| formula | space group | system | functional | remark | result |
|---|---|---|---|---|---|
| tetragonal Al5 Rh1 Y1 | P4/mmm, #123 | - | DFT-r2SCAN | - | interband imaginary permittivity ε″ at 3 eV 16; interband imaginary permittivity ε″ at 5 eV 11 |
| AgTiO(PO4) | C2/c | - | DFT-r2SCAN | - | ratio of bulk to shear moduli (K/G) 3.33; longitudinal sound velocity 6.01 km/s; shear-wave speed cs 2.78 km/s; average sound velocity 3.13 km/s; θD 411 K; κL,min 1.3 W/m-K |
| Hg3Ta2(SO4)F10 | Fdd2 | - | r2SCAN+rVV10 | - | conduction-band effective mass 0.95 m0 |
| tetragonal Pd7 Sn1 Te2 | I4/mmm, #139 | 119Sn nuclear gamma resonance (NGR) spectrum | DFT-r2SCAN | - | isomer shift at Sn nuclei (CaSnO₃ or SnO₂ standard) 1.53 mm/s; quadrupolar splitting for Sn 0.27 mm/s; electric field gradient Vzz at Sn -3.20 ×10²¹ V/m²; asymmetry parameter η of the Sn EFG tensor 0.00 |
| HfZr12Zn3 | P4/mmm | - | DFT-r2SCAN | metallic, and in good metals electrons carry most of the heat | ratio of bulk to shear moduli (K/G) 2.09; longitudinal sound velocity 4.66 km/s; shear-wave speed cs 2.52 km/s; average sound velocity 2.81 km/s; θD 302 K; κL,min 0.70 W/m-K |
| SrTiRhP2 | I-4m2 | - | DFT-r2SCAN | - | single-crystal elastic constant C11 145 GPa; single-crystal elastic constant C12 71.6 GPa; single-crystal elastic constant C13 56.5 GPa; single-crystal elastic constant C33 95.2 GPa; single-crystal elastic constant C44 24.5 GPa; single-crystal elastic constant C66 42.7 GPa |
| tetragonal Ga8 Ni4 Y1 | I4/mmm, #139 | - | DFT-r2SCAN | - | reflectance at a wavelength of 450 nm 50 %; reflectance at a wavelength of 550 nm 52 %; reflectance at a wavelength of 633 nm 52 %; reflectance at a wavelength of 650 nm 52 % |
| cubic Ag1 Cu1 Sb1 | F4̄3m, #216 | - | DFT-r2SCAN | - | calculated band gap 0.00 eV |
| rhombohedral Cs2 Cu1 K2 Rb1 Sb2 | R3̄m, #166 | - | r2SCAN+rVV10 | - | energy offset between the first and second valence bands 0.00 eV |
| C22H16Cl4CuS18 | P-1 | - | r2SCAN+rVV10 | - | absolute difference between majority- and minority-spin VBM energies 0.01 eV; energy of the other spin channel's band edge above the conduction band minimum 0.01 eV |
| C8H16Cu4I4S4 | P4/n | - | r2SCAN+rVV10 | - | shear modulus 9.4 GPa; Young's modulus 23.3 GPa; Poisson coefficient 0.24; mass density 3.33 g/cm^3; inverse volume compressibility 14.7 GPa; elastic anisotropy (universal index) 0.71 |
| monoclinic Ga1 In1 | C2/m, #12 | - | DFT-r2SCAN | - | interband imaginary permittivity ε″ at 3 eV 8.4; interband imaginary permittivity ε″ at 5 eV 2.0 |